First-principles data

[r2SCAN+rVV10] isolated N2 molecule on free-standing 1L h-BN with a 4-atom pore formed by removing one N and its three nearest neighbours, whose 6 rim atoms are each bonded to one H, at the transition state for passing through: widening of the opening (mean in-plane move of the nearest atoms away from the guest) = 0.15 Å, largest displacement of an atom of the sheet = 1.67 Å, deformation energy of the sheet = 0.58 eV, net spin moment = 0.00 μB